Computed values

| Crystal | Space group | System | Functional | Remark | Result |
|---|---|---|---|---|---|
| Zr3ON | C2/m | spin-orbit: if heavy | anisotropic Eliashberg theory in r²SCAN | - | superconducting transition temperature from anisotropic Eliashberg theory in r2SCAN, including any correction for spin-orbit coupling 4.4 K |
| LiCuZrTe₃(201̄) | C2/m | - | r²SCAN | - | surface formation energy 0.16 J/m^2 |
| La4Co2Sn5 | C2/m | - | r²SCAN | the magnetic order is undecided | magnetic moment per atom 0.26 Bohr magnetons per atom |
| Sc2BiSe | I41/amd | - | r²SCAN, for the best-conducting or the mean polarisation | above a zero of ε1 at 1.08 eV that is too damped to count | ħω_p of the lowest plasmon (most conductive polarisation or polarisation average) 16.70 eV |
| Hg₂Zn₂TeS₃ | C2 | - | HSE | - | calculated band gap 1.31 eV |
| Fe5Co | Cmmm | - | r²SCAN | - | ΔEf -0.09 eV/atom |
| FePd₇(112) | I4/mmm | - | r²SCAN | - | surface formation energy 1.76 J/m^2 |
| FeNiAs4 | P21/c | - | r²SCAN | - | calculated band gap 0.00 eV |